Fe₃RuSn₄ [R3] | PET-OMat-S (machine-learned potential) | compression modulus: 81 GPa
beta-Ge₃N₄, +2% (0001) biaxial strain, out-of-plane dimension fixed | r2SCAN+D3(BJ) | effective mass of electrons: 0.21 m0